Computed values

At the r²SCAN, with a core hole level, rhombohedral Cs3MoO3 (space group R-3) (element: Mo) shows a mean Mo 3d5/2 BE (with core hole) of 229.11 eV and a range of Mo 3d5/2 core-level binding energies across sites of 0.00 eV.